First-principles data

Calculations on the reaction In* + 3 CF3COOH(g) → In vacancy holding 3 H + In(CF3COO)3(g) at a top In atom (originally bonded to 5 O) on clean In2O3(111) slab with the bixbyite structure (lateral cell area of 1.78 nm²) with rev-vdW-DF2//r2SCAN+rVV10 (remark: r2SCAN+rVV10 missed its lab check on which materials etch) yield a net reaction energy per atom removed of -0.65 eV.